Calculated properties

## Cu4SiGeTe6 [Cm, no. 8], -1.6% equibiaxial strain in (100)
r²SCAN+SOC results
DOS within ~0.4 eV of E_F: 0.194 states/eV per atom

## InSeCl7 [P1]
r²SCAN+D3(BJ) results
remark: doubtful
average electron effective mass: 4.14 m0